Simulation summary

Formula & Symmetry & Case & Method & Remark & Result \\
\hline
tungsten trioxide & Fd$\bar{3}$m, #227 & (100) surface, on: cation & r2SCAN+U & with the H2O split & energy change upon H$_2$O adsorption on a metal or metalloid ion -1.52 eV; H$_2$O adsorption energy minus NH$_3$ adsorption energy on a metal/metalloid cation 0.35 eV \\
ZnO2 & Pa-3 & - & HSE06 & - & smallest HSE06 direct gap between the first and second conduction bands near the band edge (up to 5 eV) 0.79 eV \\
Al$_2$Mg$_{25}$O$_{28}$ & C2/m, #12 & - & r²SCAN & - & heat of formation -2.96 eV/atom \\
Mg29In2Te32 & P-42m & interstitial Ag & r2SCAN+rVV10 & may include the filling of a band & Ag binding energy (one added atom) -0.15 eV \\
Ga$_2$Pt$_3$Si$_4$ & C2/m, #12 & (11$\bar{1}$) surface & r²SCAN & - & surface energy 1.03 J/m² \\
Hg$_2$Ti$_4$C$_3$ & P$\bar{3}$m1, #164 & - & r²SCAN & - & magnetization M 0.00 μB/atom \\
Os$_2$ZrSi$_2$ & Pbcm, #57 & - & r²SCAN & - & volumetric mass density 11.73 g/cm³; signed distance to the hull of all other phases (positive above) 49 meV/atom; cohesive energy (E$_{coh}$) 6.90 eV/atom; DOS at E$_F$ 0.32 per eV per atom \\
Mg4CdTe5 & Cm & - & HSE06+D3 & - & calculated E$_g$ 3.07 eV \\
BeHgSe$_2$ & I$\bar{4}$2d, #122 & (114) surface & r²SCAN & - & surface energy 0.44 J/m² \\
AlCoAcLaO$_6$ & R3, #146 & non-spin-polarized & r²SCAN & - & volume 11.2 Å³ per atom \\
Zn$_{12}$CdMg$_{11}$O$_{24}$ & P$\bar{3}$m1, #164 & - & r2SCAN+rVV10 & - & magnetization M 0.00 μB/atom \\
MgAg$_2$SiSe$_3$S & Cm, #8 & - & r2SCAN+rVV10 & - & heat of formation -0.62 eV/atom \\